Calculated properties

Zr2Al3Si2 (C2/m, monoclinic) | r2SCAN | nearest-neighbour Si–Si distance: 2.34 Å | first-neighbor distance r(Al–Si): 2.53 Å | first-neighbor distance r(Zr–Si): 2.71 Å
NH4Sb(PO4)F·H2O (P-1) | r²SCAN+rVV10 | first-neighbor distance r(H–O): 0.98 Å | first-neighbor distance r(N–H): 1.02 Å | first-neighbor distance r(P–O): 1.54 Å | first-neighbor distance r(H–F): 1.76 Å | first-neighbor distance r(Sb–F): 1.96 Å
Au4SnSb3 (Pm-3m, cubic) | r2SCAN | first-neighbor distance r(Au–Sb): 2.85 Å | first-neighbor distance r(Au–Sn): 2.85 Å
Li2Fe2Br7 (Pc, monoclinic) | r²SCAN+U+rVV10 | first-neighbor distance r(Fe–Br): 2.32 Å | first-neighbor distance r(Li–Br): 2.45 Å
Ca2LaSbN (P4/mmm, tetragonal) | r2SCAN | first-neighbor distance r(Ca–N): 2.45 Å | first-neighbor distance r(La–N): 2.51 Å | first-neighbor distance r(La–Sb): 3.47 Å
Y3NiPt2Zn3 (P-62m, hexagonal) | r2SCAN | first-neighbor distance r(Ni–Zn): 2.53 Å | first-neighbor distance r(Pt–Zn): 2.82 Å | first-neighbor distance r(Y–Ni): 2.89 Å
SrPtAs (I4_1md, tetragonal) | r2SCAN | first-neighbor distance r(Pt–As): 2.48 Å | first-neighbor distance r(Sr–Pt): 3.28 Å
Ra2MnNpO6 (Fm-3m, cubic) | r²SCAN+U | first-neighbor distance r(Np–O): 2.08 Å | first-neighbor distance r(Mn–O): 2.18 Å | first-neighbor distance r(Ra–O): 3.02 Å
Ba2ZnTaO6 (Fm-3m) | r2SCAN | first-neighbor distance r(Ta–O): 1.99 Å | first-neighbor distance r(Zn–O): 2.10 Å | first-neighbor distance r(Ba–O): 2.89 Å
LaFeC2 (Amm2, orthorhombic) | r2SCAN | nearest-neighbour C–C distance: 1.40 Å | first-neighbor distance r(Fe–C): 1.96 Å | first-neighbor distance r(La–C): 2.77 Å
KNiAsO4·H2O (Pmn2_1, orthorhombic) | r²SCAN+U | first-neighbor distance r(H–O): 0.98 Å | first-neighbor distance r(As–O): 1.67 Å | first-neighbor distance r(Ni–O): 2.02 Å | first-neighbor distance r(K–O): 2.67 Å
Bi5CuS8 (F-43m, cubic) | r²SCAN+rVV10 | first-neighbor distance r(Cu–S): 2.39 Å | first-neighbor distance r(Bi–S): 2.65 Å
ScNiPtSn (F-43m, cubic) | r2SCAN | first-neighbor distance r(Ni–Sn): 2.78 Å | first-neighbor distance r(Sc–Ni): 2.78 Å | first-neighbor distance r(Sc–Pt): 2.78 Å
MnRuIr2 (P4/mmm, tetragonal) | r2SCAN | first-neighbor distance r(Mn–Ir): 2.68 Å | first-neighbor distance r(Ru–Ir): 2.68 Å
Cs2RbCo(CN)6 (P2_1/c, monoclinic) | r2SCAN | first-neighbor distance r(C–N): 1.16 Å | first-neighbor distance r(Co–C): 1.87 Å | first-neighbor distance r(Rb–N): 2.96 Å | first-neighbor distance r(Cs–N): 3.22 Å
Ga7Sn (I4/mmm, tetragonal) | r2SCAN | nearest-neighbour Ga–Ga distance: 2.89 Å | first-neighbor distance r(Ga–Sn): 2.89 Å
Rb3K2ReO6 (C2/m, monoclinic) | r2SCAN | first-neighbor distance r(Re–O): 1.90 Å | first-neighbor distance r(K–O): 2.69 Å | first-neighbor distance r(Rb–O): 2.72 Å
Ca4PdAu (C2/c) | r2SCAN | first-neighbor distance r(Ca–Pd): 2.94 Å | first-neighbor distance r(Ca–Au): 3.01 Å
CuAg2Au (I4/mmm) | r2SCAN | first-neighbor distance r(Cu–Au): 2.66 Å | first-neighbor distance r(Cu–Ag): 2.69 Å | nearest-neighbour Ag–Ag distance: 2.89 Å
La2TiIr3Si4 (P-4m2, tetragonal) | r2SCAN | first-neighbor distance r(Ir–Si): 2.43 Å | first-neighbor distance r(Ti–Si): 2.55 Å | first-neighbor distance r(La–Si): 3.20 Å
Mg2Ni3P (P6_3/mmc, hexagonal) | r2SCAN | first-neighbor distance r(Ni–P): 2.30 Å | first-neighbor distance r(Mg–Ni): 2.66 Å
ScPdZnAl (F-43m) | r2SCAN | first-neighbor distance r(Pd–Al): 2.75 Å | first-neighbor distance r(Sc–Pd): 2.75 Å | first-neighbor distance r(Sc–Zn): 2.75 Å
BaAg2Zn2 (I4/mmm, tetragonal) | r2SCAN | nearest-neighbour Zn–Zn distance: 2.63 Å | first-neighbor distance r(Ag–Zn): 2.68 Å | first-neighbor distance r(Ba–Ag): 3.47 Å
Y6ZnGa2 (Immm, orthorhombic) | r2SCAN | nearest-neighbour Ga–Ga distance: 2.51 Å | first-neighbor distance r(Y–Ga): 2.88 Å | first-neighbor distance r(Y–Zn): 3.13 Å